Calculated properties

1. perovskite NaSbO₃ in Pnma, orthorhombic, 600 K: r2SCAN third-order anharmonic force in classically sampled thermal configurations as a percent of the harmonic force 21, percent of heat-carrying phonon scattering due to four-phonon processes 19, coherence contribution to lattice thermal conductivity in percent 19